Simulation summary

## Ba₃SrSn₄O₁₂ (Pmm2)
AM05 results
remark: doubtful: it includes the strain energy of another functional's geometry
energy of mixing ΔE_mix (reference states: SrSnO₃ and BaSnO₃, both in space group Imma): 6.206 meV/atom